Simulation summary

According to r2SCAN+rVV10, Rh(111) in contact with ZrO2(001) (baddeleyite structure) has an interface distance d_int of 1.83 Å.
At the r2SCAN+rVV10 with HSE06 band edges level, the fcc Al(100)/tetragonal BaO2(001) contact (remark: this method failed a lab check: a barrier's change between two metals on one substrate) shows a Schottky barrier to the conduction band of 2.21 eV and a Schottky barrier to the valence band of 1.64 eV.
According to r2SCAN+rVV10 with HSE06 band edges, the orthorhombic MoO3(100)/tetragonal KGa3(112) heterojunction has a VBO (MoO3 relative to KGa3) of -2.88 eV and a CBO (MoO3 relative to KGa3) of -0.199 eV.
According to r2SCAN, Ni7Co4Fe (P-1, No. 2) has a volume per atom of 11 A^3/atom.
According to r2SCAN+rVV10 with HSE06 band edges, the tetragonal BaSrTi2O6(110) [perovskite (100)]/cubic CaS(100) heterojunction has a VBO (BaSrTi2O6 relative to CaS) of -1.72 eV and a CBO (BaSrTi2O6 relative to CaS) of -1.81 eV.
At the r2SCAN+rVV10 with HSE06 band edges level, the tetragonal TaO2(110)/hexagonal CdS(10-10) contact (remark: this method failed a lab check: a barrier's change between two metals on one substrate) shows a Schottky barrier to the conduction band of -0.0653 eV and a Schottky barrier to the valence band of 2.26 eV.
At the r2SCAN+rVV10 level, Pnma Nb2C(100) on Fm-3m Cu(111), fit 3 shows a work of separation (WoS) of 3.08 J/m², a minimum atom–atom distance between film and substrate of 2.06 Å and a contact potential difference Φ(Nb2C) − Φ(Cu) of -1.38 eV.
According to a dielectric-dependent hybrid+SOC, the LaGaxLu1−xO3 (x = 0.75)–KxAg1−xTaO3 (x = 0.5) heterointerface grown on BaTiO3(001) has a VBO (LaGa0.75Lu0.25O3 relative to K0.5Ag0.5TaO3) of -0.0109 eV, a theoretical band gap of LaGa0.75Lu0.25O3 of 5.98 eV and a theoretical band gap of K0.5Ag0.5TaO3 of 3.58 eV.
According to r2SCAN+rVV10, bcc V(100) on top of tetragonal MgSiAs2(001) has a minimum atom–atom distance between film and substrate of 2.45 Å and an interface dipole of -0.860 eV.
At the r2SCAN+rVV10 level, tetragonal Bi2OS2(001) on top of orthorhombic BaH2(100) shows a work of separation (WoS) of 0.824 J/m², a minimum atom–atom distance between film and substrate of 2.40 Å and an interface dipole of 0.874 eV.
At the r2SCAN+rVV10 level, P21/c MoO2(10-1) on Fm-3m HfO2(110), fit 3 shows a minimum atom–atom distance between film and substrate of 1.89 Å and an interface dipole of 2.56 eV.
According to r2SCAN with HSE06 band edges, the NiGe/CdTe(001) interface (remark: this method failed a lab check: a barrier's change between two contacts on one III–V crystal; this method failed a lab check: a barrier's change between two nitrides or other such compounds on Si or Ge) has a Schottky barrier to the conduction band of 0.540 eV and a Schottky barrier to the valence band of 0.703 eV.
According to r2SCAN+rVV10, Fm-3m Au(111) on P-3m1 La2O2Se(01-11) (remark: this method failed a lab check: work of separation) has a work of separation (WoS) of 0.913 J/m².
At the r2SCAN+rVV10 level, cubic MgPd(110) on top of SiO2(101) (I-42d) shows a minimum atom–atom distance between film and substrate of 1.93 Å.
According to r2SCAN+rVV10, rock-salt NdS(100) on top of hexagonal WS2(0001) has a minimum atom–atom distance between film and substrate of 2.95 Å and an interface dipole of -1.90 eV.
According to r2SCAN+rVV10, Fd-3m ZnAl2O4(110) on Fd-3m CoAl2O4(110) has a work of separation (WoS) of 4.88 J/m², a minimum atom–atom distance between film and substrate of 1.91 Å and an interface dipole of 0.0451 eV.
At the r2SCAN+rVV10 level, cubic TaC(100) on top of fcc Cu(111), coincidence cell 2 shows a work of separation (WoS) of 2.37 J/m², a minimum atom–atom distance between film and substrate of 2.06 Å and a contact potential difference Φ(TaC) − Φ(Cu) of -1.36 eV.
At the r2SCAN+rVV10 level, TaN(10-10) (P-62m) on top of tetragonal TaP(101) shows a work of separation (WoS) of 3.33 J/m², a minimum atom–atom distance between film and substrate of 1.78 Å and a contact potential difference Φ(TaN) − Φ(TaP) of -0.214 eV.
According to r2SCAN+rVV10, fcc Al(100) on top of tetragonal InGaAs2(112) [zincblende (110)] has a minimum atom–atom distance between film and substrate of 2.48 Å and an interface dipole of -0.0303 eV.
According to r2SCAN+rVV10, orthorhombic Ti9Se2(010) on top of cubic KHgF3(100) (remark: this method failed a lab check: work of separation) has a work of separation (WoS) of 3.71 J/m².
At the r2SCAN+rVV10 with HSE06 band edges level, the fcc Pt(100)/tetragonal Cu2HgGeS4(001) contact (remark: this method failed a lab check: a barrier's change between two metals on one substrate) shows a Schottky barrier to the conduction band of 0.307 eV and a Schottky barrier to the valence band of 0.776 eV.
According to r2SCAN+rVV10 with HSE06 band edges, the cubic AlAs(100)/tetragonal BiOI(001) heterojunction, coincidence cell 2 has a VBO (AlAs relative to BiOI) of 1.71 eV and a CBO (AlAs relative to BiOI) of 1.68 eV.
According to r2SCAN+rVV10 with HSE06 band edges, the cubic InP(110)/cubic La2O3(110) heterojunction has a VBO (InP relative to La2O3) of 2.43 eV and a CBO (InP relative to La2O3) of -1.10 eV.
According to r2SCAN+rVV10 with HSE06 band edges, the trigonal SrMg2Sb2(10-11)/zinc-blende AlSb(110) heterojunction has a VBO (SrMg2Sb2 relative to AlSb) of 0.117 eV and a CBO (SrMg2Sb2 relative to AlSb) of -0.142 eV.
At the r2SCAN+rVV10 level, tetragonal V8N(100) on top of tetragonal MgH2(100) (remark: this method failed a lab check: work of separation) shows a work of separation (WoS) of 2.83 J/m².
At the r2SCAN with hybrid band edges level, the 4H-SiC/amorphous Si0.6Sc0.4O1.8 interface (remark: a learned potential made the glass) shows a ΔE_v (hole barrier) of 2.70 eV.
According to r2SCAN, ZnNi3Si2 (P1, No. 1) has a bulk modulus B of 191 GPa.
At the r2SCAN with HSE06 band edges level, the HfSi2/AlP(001) interface (remark: this method failed a lab check: a barrier's change between two contacts on one III–V crystal; this method failed a lab check: a barrier's change between two nitrides or other such compounds on Si or Ge) shows a Schottky barrier to the conduction band of 0.585 eV and a Schottky barrier to the valence band of 1.67 eV.
According to r2SCAN+rVV10, tetragonal TiGa3(001) on top of chalcopyrite MgGeP2(001) has a minimum atom–atom distance between film and substrate of 2.37 Å.
At the r2SCAN+rVV10 level, rock-salt KI(100) on top of orthorhombic Ca2Si(001) shows a work of separation (WoS) of 0.383 J/m², a minimum atom–atom distance between film and substrate of 3.22 Å and an interface dipole of -0.964 eV.
According to HSE06+SOC, CdS/In0.25Al0.4375Ga0.3125As0.25P0.3125Sb0.4375 on CdS(110) (remark: this method failed a lab check: barrier for electrons) has a CBO (In0.25Al0.4375Ga0.3125As0.25P0.3125Sb0.4375 relative to CdS) of 0.910 eV.
According to r2SCAN+rVV10 with HSE06 band edges, the hexagonal NbN(10-10)/chalcopyrite-type CuPN2(101) contact, coincidence cell 2 (remark: this method failed a lab check: a barrier's change between two metals on one substrate) has a Schottky barrier to the conduction band of 2.12 eV and a Schottky barrier to the valence band of 1.17 eV.